Calculated properties

| crystal | symmetry | functional | result |
|---|---|---|---|
| KPuP2S7 | P21/c | DFT-r2SCAN | elastic stiffness constant C46 1.7 GPa |
| CeRu2Al10 | Cmcm, No. 63 | DFT-r2SCAN | elastic stiffness constant C44 79.4 GPa; elastic stiffness constant C55 82.9 GPa; elastic stiffness constant C66 66.9 GPa |